Simulation summary

r²SCAN+rVV10 predicts that orthorhombic HgIBr (Cmc2₁, orthorhombic) has an elastic tensor component C44 of 7.8 GPa, an elastic tensor component C55 of 4.7 GPa and an elastic tensor component C66 of 8.6 GPa. DFT-r2SCAN predicts that tetragonal KCu₂Se₂ (I4/mmm, tetragonal) has an elastic tensor component C11 of 72.1 GPa, an elastic tensor component C12 of 15.8 GPa, an elastic tensor component C13 of 30.8 GPa, an elastic tensor component C33 of 44.9 GPa, an elastic tensor component C44 of 15.9 GPa and an elastic tensor component C66 of 15.5 GPa. DFT-r2SCAN gives Hf2Pd2InSb (I-42d) an elastic tensor component C11 of 197 GPa, an elastic tensor component C12 of 99.2 GPa, an elastic tensor component C13 of 99.2 GPa, an elastic tensor component C33 of 193 GPa, an elastic tensor component C44 of 69.7 GPa and an elastic tensor component C66 of 69.3 GPa. r²SCAN+rVV10 gives trigonal RbInBr₃ (P3̄, trigonal) an elastic tensor component C15 of -1.6 GPa. DFT-r2SCAN gives orthorhombic B₂O₃ (P2₁2₁2₁, orthorhombic) an elastic tensor component C44 of 187 GPa, an elastic tensor component C55 of 165 GPa and an elastic tensor component C66 of 128 GPa. DFT-r2SCAN predicts that Sr4NiZn3 (Pmm2) has an elastic tensor component C44 of 18.4 GPa, an elastic tensor component C55 of 15.7 GPa and an elastic tensor component C66 of 14.4 GPa. DFT-r2SCAN predicts that monoclinic SrCF (C2/m, monoclinic) has an elastic tensor component C11 of 99.1 GPa, an elastic tensor component C12 of 38.3 GPa, an elastic tensor component C13 of 49.0 GPa, an elastic tensor component C22 of 94.7 GPa, an elastic tensor component C23 of 32.1 GPa and an elastic tensor component C33 of 91.2 GPa. DFT-r2SCAN predicts that triclinic Rb₂MoAs₂O₉ (P1̄, triclinic) has an elastic tensor component C11 of 45.0 GPa, an elastic tensor component C12 of 13.3 GPa, an elastic tensor component C13 of 29.3 GPa, an elastic tensor component C22 of 44.5 GPa, an elastic tensor component C23 of 13.4 GPa and an elastic tensor component C33 of 73.6 GPa. DFT-r2SCAN gives rhombohedral Y₂InC (R3̄m, rhombohedral) an elastic tensor component C11 of 139 GPa, an elastic tensor component C12 of 54.4 GPa, an elastic tensor component C13 of 30.1 GPa, an elastic tensor component C33 of 139 GPa, an elastic tensor component C44 of 24.8 GPa and an elastic tensor component C14 of 25.5 GPa. DFT-r2SCAN predicts that Cu3Ag (C2/m) has an elastic tensor component C44 of 43.4 GPa, an elastic tensor component C55 of 59.8 GPa, an elastic tensor component C66 of 73.9 GPa, an elastic tensor component C15 of 34.0 GPa, an elastic tensor component C25 of -6.5 GPa and an elastic tensor component C35 of -31.3 GPa. r²SCAN+rVV10 predicts that triclinic C₁₈H₁₀CuN₄O₄ (P1̄, triclinic) has an elastic tensor component C44 of 8.1 GPa, an elastic tensor component C55 of 12.5 GPa, an elastic tensor component C66 of 9.6 GPa, an elastic tensor component C14 of 0.9 GPa, an elastic tensor component C15 of 0.8 GPa and an elastic tensor component C16 of -5.6 GPa. r²SCAN+rVV10 gives TiNb2S6 (C2/m) an elastic tensor component C11 of 49.4 GPa, an elastic tensor component C12 of 20.4 GPa, an elastic tensor component C13 of 29.6 GPa, an elastic tensor component C22 of 171 GPa, an elastic tensor component C23 of 26.6 GPa and an elastic tensor component C33 of 130 GPa. DFT-r2SCAN gives monoclinic Ba₂Ga₂SiO₇ (P2₁, monoclinic) an elastic tensor component C11 of 141 GPa, an elastic tensor component C12 of 63.4 GPa, an elastic tensor component C13 of 62.3 GPa, an elastic tensor component C22 of 163 GPa, an elastic tensor component C23 of 73.3 GPa and an elastic tensor component C33 of 161 GPa. r²SCAN+U gives triclinic Mn₂FeMoO₆ (P1, triclinic) an elastic tensor component C44 of 62.8 GPa, an elastic tensor component C55 of 55.7 GPa, an elastic tensor component C66 of 70.0 GPa, an elastic tensor component C14 of -5.8 GPa, an elastic tensor component C15 of -17.9 GPa and an elastic tensor component C16 of -20.0 GPa. r²SCAN+rVV10 gives Sr4SbAs2 (I-42d) an elastic tensor component C11 of 74.3 GPa, an elastic tensor component C12 of 21.0 GPa, an elastic tensor component C13 of 18.1 GPa, an elastic tensor component C33 of 88.3 GPa, an elastic tensor component C44 of 16.2 GPa and an elastic tensor component C66 of 9.9 GPa. DFT-r2SCAN gives monoclinic VNi₄Ga (C2/m, monoclinic) an elastic tensor component C11 of 313 GPa, an elastic tensor component C12 of 194 GPa, an elastic tensor component C13 of 127 GPa, an elastic tensor component C22 of 271 GPa, an elastic tensor component C23 of 177 GPa and an elastic tensor component C33 of 308 GPa. DFT-r2SCAN predicts that V5W2Cr (I4/mmm) has an elastic tensor component C11 of 328 GPa, an elastic tensor component C12 of 145 GPa, an elastic tensor component C13 of 143 GPa, an elastic tensor component C33 of 346 GPa, an elastic tensor component C44 of 48.0 GPa and an elastic tensor component C66 of 50.7 GPa. DFT-r2SCAN gives Sc8CSe4S3 (R-3m) an elastic tensor component C11 of 185 GPa, an elastic tensor component C12 of 48.6 GPa, an elastic tensor component C13 of 62.3 GPa, an elastic tensor component C33 of 178 GPa, an elastic tensor component C44 of 75.4 GPa and an elastic tensor component C14 of -17.3 GPa. DFT-r2SCAN predicts that hexagonal RuIrB₂ (P6̄m2, hexagonal) has an elastic tensor component C11 of 429 GPa, an elastic tensor component C12 of 306 GPa, an elastic tensor component C13 of 178 GPa, an elastic tensor component C33 of 795 GPa and an elastic tensor component C44 of 155 GPa. DFT-r2SCAN gives tetragonal Ti₄Pt₅Zn (P4/mmm, tetragonal) an elastic tensor component C11 of 383 GPa, an elastic tensor component C12 of 79.5 GPa, an elastic tensor component C13 of 153 GPa, an elastic tensor component C33 of 328 GPa, an elastic tensor component C44 of 109 GPa and an elastic tensor component C66 of 54.7 GPa. r²SCAN+rVV10 predicts that triclinic Ba₂Sn₃Bi₄ (P1̄, triclinic) has an elastic tensor component C24 of -3.8 GPa, an elastic tensor component C25 of -0.3 GPa, an elastic tensor component C26 of 0.4 GPa, an elastic tensor component C34 of 1.8 GPa, an elastic tensor component C35 of 1.3 GPa and an elastic tensor component C36 of 0.3 GPa. r²SCAN+rVV10 predicts that tetragonal BaSi₂As₂ (P4₂mc, tetragonal) has an elastic tensor component C11 of 122 GPa, an elastic tensor component C12 of 21.1 GPa, an elastic tensor component C13 of 35.8 GPa, an elastic tensor component C33 of 105 GPa, an elastic tensor component C44 of 40.8 GPa and an elastic tensor component C66 of 29.6 GPa. DFT-r2SCAN predicts that chalcopyrite AgInS₂ (I4̄2d, tetragonal) has an elastic tensor component C11 of 70.8 GPa, an elastic tensor component C12 of 53.3 GPa, an elastic tensor component C13 of 53.2 GPa, an elastic tensor component C33 of 69.0 GPa, an elastic tensor component C44 of 21.1 GPa and an elastic tensor component C66 of 23.3 GPa. DFT-r2SCAN gives monoclinic TiMn₂Pd₈ (C2/m, monoclinic) an elastic tensor component C11 of 262 GPa, an elastic tensor component C12 of 143 GPa, an elastic tensor component C13 of 95.9 GPa, an elastic tensor component C22 of 217 GPa, an elastic tensor component C23 of 139 GPa and an elastic tensor component C33 of 269 GPa.